We ran r2SCAN+U on Fe2TiO5 (Cmcm) and found that its modulus of rigidity is 73 GPa and its E is 193 GPa.

When PtBe (P2_13) is calculated with r2SCAN, the modulus of rigidity is 75.1 GPa and the E is 201 GPa.

When LaCuO3 (Pm-3m) is calculated with r2SCAN+U, the modulus of rigidity is 111 GPa and the E is 278 GPa.

We ran r2SCAN+rVV10 on Pt2ZnIn (I4/mmm) and found that its modulus of rigidity is 55 GPa and its E is 150 GPa.

We ran r2SCAN on orthorhombic CrB and found that its modulus of rigidity is 239 GPa and its E is 560 GPa.

When FeMoO3 (P-1) is calculated with r2SCAN+U, the modulus of rigidity is 49 GPa and the E is 134 GPa.

We ran r2SCAN on Sr2Th4H13 (Pmmm) and found that its modulus of rigidity is 39 GPa and its E is 101 GPa.

When RbCO2N4 (C2/c) is calculated with r2SCAN+rVV10, the modulus of rigidity is 9 GPa and the E is 25 GPa.

When CuFeO3 (P6_3/mmc) is calculated with r2SCAN+U, the modulus of rigidity is 63 GPa and the E is 169 GPa.

We ran r2SCAN on Ca3AlAs3 (Pnma) and found that its modulus of rigidity is 33 GPa and its E is 81 GPa.

We ran r2SCAN+rVV10 on SnS3 (P2_1/m) and found that its modulus of rigidity is 9 GPa and its E is 24 GPa.

When Ta3Fe3BiSb2 (P3m1) is calculated with r2SCAN, the modulus of rigidity is 89 GPa and the E is 230 GPa.

We ran r2SCAN+rVV10 on P2O5 (P2_1/m) and found that its modulus of rigidity is 23.6 GPa and its E is 57.6 GPa. Experimentally, P2O5 (amorphous) has a shear modulus of 12.1 GPa and a Young's modulus of 31.1 GPa.

When Cu2OF2 (C2/c) is calculated with r2SCAN+rVV10, the modulus of rigidity is 30 GPa and the E is 83 GPa.

When ScAuSi (F-43m) is calculated with r2SCAN, the modulus of rigidity is 52 GPa and the E is 135 GPa.

We ran r2SCAN+rVV10 on MgMn2Te3 (P4/nmm) and found that its modulus of rigidity is 17 GPa and its E is 41 GPa.